## an extra Au atom in hydrogenated amorphous silicon carbonitride (SiCN:H) with 39% H, charge 0, mean over cells
PBEsol on r2SCAN geometries results
remark: not checked against measurements; the glass is a bond-switching model; a lower path may be missing; charge or spin leaves the guest in some cells
barrier to migrate 10 Å from its lowest site: 1.46 eV

## a-C:H (36% H) containing one added Ni atom, total charge 0, sample mean over the set of cells
HSE06 on r2SCAN geometries results
remark: not checked against measurements; the glass is a bond-switching model; charge or spin leaves the guest in some cells; an electronic state is unsure; a lower path may be missing
barrier to migrate 10 Å from its lowest site: 2.54 eV

## interstitial Co in amorphous Sc2O3, total charge +2, sample mean over the set of cells
PBEsol on r2SCAN geometries results
remark: not checked against measurements; a learned potential made the glass
barrier to migrate 10 Å from its lowest site: 1.58 eV

## interstitial Na in amorphous HfO2, total charge +1, sample mean over the set of cells
r2SCAN+rVV10 on r2SCAN geometries results
remark: not checked against measurements; a learned potential made the glass; a lower path may be missing
barrier to migrate 10 Å from its lowest site: 2.75 eV

## an extra Y atom in amorphous HfO2, charge +3, mean over cells
DFT-r2SCAN results
remark: not checked against measurements; a learned potential made the glass; a lower path may be missing; the glass settles at the lowest site, which raises the barrier
barrier to migrate 10 Å from its lowest site: 5.10 eV

## an extra Rh atom in amorphous sp²-bonded BN, charge +1, mean over cells
r2SCAN+rVV10 on r2SCAN geometries results
remark: not checked against measurements; the glass is a bond-switching model; the guest binds to a flaw of the glass in some cells; a saddle is unconfirmed
barrier to migrate 10 Å from its lowest site: 2.67 eV

## interstitial Ir in amorphous SnO2, total charge -1, sample mean over the set of cells
DFT-r2SCAN results
remark: not checked against measurements; a learned potential made the glass; charge or spin leaves the guest in some cells; a saddle is unconfirmed; a lower path may be missing
barrier to migrate 10 Å from its lowest site: 3.91 eV

## interstitial Li in amorphous GeS2, total charge 0, sample mean over the set of cells
r2SCAN+rVV10 on r2SCAN geometries results
remark: not checked against measurements; a learned potential made the glass; charge or spin leaves the guest in some cells; the guest binds to a flaw of the glass in some cells; the glass settles at the lowest site, which raises the barrier
barrier to migrate 10 Å from its lowest site: 0.57 eV

## interstitial Ni in amorphous HfSiO4, total charge +1, sample mean over the set of cells
r2SCAN+rVV10 on r2SCAN geometries results
remark: not checked against measurements; a learned potential made the glass
barrier to migrate 10 Å from its lowest site: 1.08 eV

## an extra Cd atom in amorphous InGaZnO4, charge +2, mean over cells
DFT-r2SCAN results
remark: not checked against measurements; a learned potential made the glass; a lower path may be missing; the glass settles at the lowest site, which raises the barrier
barrier to migrate 10 Å from its lowest site: 2.31 eV

## interstitial Rh in amorphous As2Se3, total charge 0, sample mean over the set of cells
HSE06 on r2SCAN geometries results
remark: not checked against measurements; a learned potential made the glass; a lower path may be missing; the guest binds to a flaw of the glass in some cells
barrier to migrate 10 Å from its lowest site: 2.01 eV

## interstitial Ag in a-SiCN:H with 39 at.% H, total charge +1, sample mean over the set of cells
r2SCAN+rVV10 on r2SCAN geometries results
remark: not checked against measurements; the glass is a bond-switching model
barrier to migrate 10 Å from its lowest site: 1.18 eV

## an extra Ni atom in amorphous Y2Si2O7, charge 0, mean over cells
HSE06 on r2SCAN geometries results
remark: not checked against measurements; a learned potential made the glass; may be too low, as a lower state was found
barrier to migrate 10 Å from its lowest site: 1.66 eV

## single Pt impurity in carbon-doped silicon oxide (SiCOH) with 25% CH2 bridging, total charge 0, sample mean over the set of cells
HSE06 on r2SCAN geometries results
remark: not checked against measurements; the glass is a bond-switching model; a lower path may be missing
barrier to migrate 10 Å from its lowest site: 1.99 eV

## an extra Ge atom in hydrogenated amorphous silicon carbide (SiC:H) with 42% H, charge 0, mean over cells
DFT-r2SCAN results
remark: not checked against measurements; the glass is a bond-switching model; an electronic state is unsure
barrier to migrate 10 Å from its lowest site: 3.34 eV

## one excess Ti atom in hydrogenated a-SiN at 20 at.% H, total charge +1, sample mean over the set of cells
r2SCAN+rVV10 on r2SCAN geometries results
remark: not checked against measurements; the glass is a bond-switching model; charge or spin leaves the guest in some cells; a lower path may be missing
barrier to migrate 10 Å from its lowest site: 3.46 eV